DFT results

triclinic Ga5V4O16(PO4)·H2O (P1) by r2SCAN → theoretical density 2.80 g cm⁻³, ΔE vs. competing phases 40 meV atom⁻¹, cohesion energy 5.22 eV/atom
rhombohedral Al16Li15O32 (R-3m) by r2SCAN → theoretical density 3.39 g cm⁻³, cohesion energy 5.66 eV/atom, DOS at the Fermi level 0.201 per eV per atom
orthorhombic RhScO3 (Ibca) by r2SCAN → theoretical density 5.71 g cm⁻³, cohesion energy 5.83 eV/atom
tetragonal Cu3YBa2O6 (P4/mmm) by r2SCAN → theoretical density 6.13 g cm⁻³, ΔE vs. competing phases -14 meV atom⁻¹, cohesion energy 5.21 eV/atom; vs measured: density 6.19 g/cm³ (tetragonal oxygen-defect perovskite, single crystal, X-ray density from cell, single-crystal X-ray diffraction)
Ni2GeSb (Pmma) by r2SCAN → theoretical density 8.40 g cm⁻³, ΔE vs. competing phases 30 meV atom⁻¹, cohesion energy 4.16 eV/atom, DOS at the Fermi level 0.48 per eV per atom
tetragonal VTa4Si3 (I4/mcm) by r2SCAN → theoretical density 11.78 g cm⁻³, ΔE vs. competing phases 43 meV atom⁻¹, cohesion energy 6.96 eV/atom, DOS at the Fermi level 0.42 per eV per atom
hexagonal V3B4S (P-6m2) by r2SCAN → theoretical density 5.25 g cm⁻³, ΔE vs. competing phases 86 meV atom⁻¹, cohesion energy 6.04 eV/atom, DOS at the Fermi level 0.48 per eV per atom
monoclinic Cd4OHS3Cl (P2_1/m) by r2SCAN+rVV10 → theoretical density 4.63 g cm⁻³, ΔE vs. competing phases 47 meV atom⁻¹, cohesion energy 3.06 eV/atom
orthorhombic Ba3AgP8F48 (F222) by r2SCAN → theoretical density 3.00 g cm⁻³, ΔE vs. competing phases 15 meV atom⁻¹, cohesion energy 4.27 eV/atom
tetragonal BiSbO3 (P4/nmm) by r2SCAN+D4 → theoretical density 7.98 g cm⁻³
NaGdGe30Te24Se8 (Cm) by r2SCAN+rVV10 → theoretical density 5.89 g cm⁻³, cohesion energy 3.42 eV/atom
TiTa4Si2Sb (I4/mcm) by r2SCAN → theoretical density 11.88 g cm⁻³, ΔE vs. competing phases 60 meV atom⁻¹, cohesion energy 6.59 eV/atom, DOS at the Fermi level 0.42 per eV per atom